Within PBEsol, ordered HfIn0.5Al0.5 (I-4m2) is found to have a formation energy from the elements of -0.27 eV atom⁻¹.